Simulation summary

When the La-Hg compound LaHg3 [Pm-3m] is calculated with DFT (PBEsol), the average nearest-neighbor distance is 3.305 Å, the a-axis lattice constant is 4.674 Å and the average nearest-neighbor distance at the 12-coordinate La site is 3.305 Å.